rutile titanium(IV) oxide, W atom occupying a Ti lattice site, charge 0, spin 1, about Cs symmetry, nucleus: Ti with 6 O at 1.93 to 2.00 Å, 3.56 Å from the atom with the most spin by PBEsol on HSE06 geometries (remark: hardly checked against measurements for such a metal; the orbital term is left out, and may be large) -> A_dip(⁴⁷Ti) (A∥ = A_iso + 2A_dip) 0.30 MHz